compound	space group	case	method	remark	result
Zr3AlTe	Cmcm	-	HSE06 hybrid DFT	-	near-Fermi-level density of states (DOS, window half-width ≈ 0.2 eV) 0.561 states/eV per atom
ScWMo4	C2/m	+2% uniaxial deformation along [001]	SG4	-	near-Fermi-level density of states (DOS, window half-width ≈ 0.2 eV) 0.709 states/eV per atom
RbCuCoTe2	I-4m2	-	GGA-PBEsol	-	near-Fermi-level density of states (DOS, window half-width ≈ 0.2 eV) 0.990 states/eV per atom; spin polarization around the Fermi energy -61.08 %; largest single-site spin moment (m_max) 1.419 μB
Mg2Zr2Mn	I4/mmm	-3% uniaxial deformation along [110]	vdW-DF	-	near-Fermi-level density of states (DOS, window half-width ≈ 0.2 eV) 0.773 states/eV per atom
Au2InBi	P4/mmm	-0.75% uniaxial deformation along [100]	PBEsol+D3	-	near-Fermi-level density of states (DOS, window half-width ≈ 0.2 eV) 0.437 states/eV per atom; average band velocity magnitude at EF 9.890 10⁵ m/s
YMn2Sn2	I4/mmm	-	SCAN	not the ground state	near-Fermi-level density of states (DOS, window half-width ≈ 0.2 eV) 0.525 states/eV per atom; spin polarization around the Fermi energy -59.96 %; largest single-site spin moment (m_max) 3.950 μB
MgSc4Al5	P4/mmm	-	r2SCAN meta-GGA	-	near-Fermi-level density of states (DOS, window half-width ≈ 0.2 eV) 0.518 states/eV per atom
TaCoNi2Al4	P4/mmm	-	LAK	-	near-Fermi-level density of states (DOS, window half-width ≈ 0.2 eV) 0.383 states/eV per atom; spin polarization around the Fermi energy -7.43 %; largest single-site spin moment (m_max) 1.575 μB
3R-NbS2	R3m	2 GPa	GFN1-xTB (tight binding)	-	near-Fermi-level density of states (DOS, window half-width ≈ 0.2 eV) 1.343 states/eV per atom; average band velocity magnitude at EF 1.242 10⁵ m/s
CrCu2ZnN	P4/mmm	under biaxial strain of -4.5% in the (001) plane	r2SCAN meta-GGA	-	near-Fermi-level density of states (DOS, window half-width ≈ 0.2 eV) 0.276 states/eV per atom; spin polarization around the Fermi energy -9.38 %; largest single-site spin moment (m_max) 2.806 μB
Au2Cu3	R-3m	-	r2SCAN meta-GGA	-	near-Fermi-level density of states (DOS, window half-width ≈ 0.2 eV) 0.287 states/eV per atom
hexagonal WC	-	-1.5% uniaxial deformation along [11-20]	r2SCAN meta-GGA	-	near-Fermi-level density of states (DOS, window half-width ≈ 0.2 eV) 0.126 states/eV per atom; strain-induced change in total energy 4.854 meV atom⁻¹; uniaxial normal stress (compression negative) -10.18 GPa
NiRu	Pm-3m	-	r2SCAN+SOC	-	near-Fermi-level density of states (DOS, window half-width ≈ 0.2 eV) 1.092 states/eV per atom
RuNiCoGa	F-43m	-	r2SCAN+rVV10	-	near-Fermi-level density of states (DOS, window half-width ≈ 0.2 eV) 0.643 states/eV per atom; average band velocity magnitude at EF 2.814 10⁵ m/s; spin polarization around the Fermi energy -48.14 %; largest single-site spin moment (m_max) 1.625 μB
Zr2WAl2	P4/mbm	lattice fixed to that of Zr2WSi2	r2SCAN+SOC	-	near-Fermi-level density of states (DOS, window half-width ≈ 0.2 eV) 0.652 states/eV per atom
RhPd8	I4/mmm	under biaxial strain of +1.5% in the (001) plane	r2SCAN meta-GGA	-	near-Fermi-level density of states (DOS, window half-width ≈ 0.2 eV) 2.096 states/eV per atom; strain-induced change in total energy 2.652 meV atom⁻¹; avg. in-plane stress (+ = tension) 1.936 GPa